First-principles data

| crystal | space group | functional | intraband plasma frequency [eV] | √⟨v_F²⟩ [×10⁵ m/s] | bulk resistivity × electron mean free path [×10⁻¹⁶ Ω m²] | ωp,min [eV] | largest intraband plasma frequency [eV] | figure of merit ρλ along the optimal transport axis [×10⁻¹⁶ Ω m²] |
|---|---|---|---|---|---|---|---|---|
| orthorhombic Ni3Al2 | Fdd2 | r2SCAN meta-GGA | 3.71 | 3.47 | 13.1 | 2.66 | 4.45 | 9.25 |
| tetragonal BaAu4In3 | P4/mmm | r2SCAN meta-GGA | 5.03 | 8.14 | 16.8 | 3.94 | 5.49 | 14.5 |
| Mg4Pt | Pbam | r2SCAN meta-GGA | 6.29 | 9.07 | 11.9 | 5.64 | 6.70 | 11.0 |
| tetragonal Ti2Fe4GaAl | P4/mmm | r2SCAN meta-GGA | 2.50 | 2.16 | 20.9 | 1.51 | 2.87 | 17.2 |
| orthorhombic Mn6CoRu5 | Immm | r2SCAN meta-GGA | 4.05 | 3.78 | 12.7 | 3.97 | 4.18 | 11.9 |
| hexagonal CoIr3 | P6_3/mmc | r2SCAN meta-GGA | 5.58 | 4.42 | 7.48 | 5.54 | 5.68 | 6.59 |
| Ca2AgAu7 | P-4m2 | r2SCAN meta-GGA | 4.78 | 6.90 | 17.0 | 4.15 | 5.84 | 10.6 |
| orthorhombic Ni3Rh4 | Immm | r2SCAN meta-GGA | 5.31 | 3.46 | 6.87 | 4.37 | 6.41 | 4.89 |